Calculated properties

We ran HSE06 ΔSCF on r²SCAN geometries on the Y_Hf–Sc_Hf center in HfZrO₄ (HZO) (space group Pc) (polar orthorhombic phase, Hf and Zr in alternate (001) planes, charge 0, atom: O with 2 Zr at 2.07 to 2.20 Å, 1 Sc at 2.09 Å and 1 Y at 2.30 Å, 2.1 Å from the defect) (remark: such values missed their lab check) and found that its O 1s binding energy shift with respect to the corresponding site in the pristine bulk is -0.48 eV and its ΔEB(O 1s) relative to the perfect-crystal O site average is -0.23 eV.